Calculated properties

crystal  symmetry  theory  result
Zn7S3Te2Se2  Imm2, no. 44  r2SCAN  m_h* (harmonic average over directions) 0.321 m_e; energy of mixing ΔE_mix (reference states: Zn7S3Te4 and Zn7S3Se4, both in space group Imm2) 7.332 meV per atom
Zn3Se2Te  I-4m2, no. 119  PBEsol  m_h* (harmonic average over directions) 0.199 m_e; Voigt–Reuss–Hill shear modulus 26.83 GPa; VRH-averaged elastic modulus E 69.96 GPa; elastic constant C11 102.7 GPa; elastic constant C12 28.41 GPa